| crystal | symmetry | system | theory | remark | direct nonradiative multiphonon electron capture cross section at T = 300 K, initial charge state -2 [cm²] | direct nonradiative multiphonon electron capture cross section at T = 150 K, initial charge state -2 [cm²] | direct nonradiative multiphonon electron capture cross section at T = 450 K, initial charge state -2 [cm²] | electron trapping coefficient at 300 K via direct multiphonon emission, trap charge state -2 prior to capture [cm³/s] | thermal activation energy of σ$_{n}$ near 300 K, electron capture at q = -2 [eV] |
|---|---|---|---|---|---|---|---|---|---|
| 4H-carborundum | No. 186 | point defect V$_\text{Si}$, at the k site of Si, total magnetic moment 2 μ_B for q = -2 and 1 μ_B for q = -3 | HSE06 + one-dimensional multiphonon theory | the carrier changes its orbital on the way; from an extrapolated curve; such values missed their lab check badly, and real capture can be far faster | 1.1e-20 | 9.7e-22 | 3.3e-20 | 2.2e-13 | 0.08 |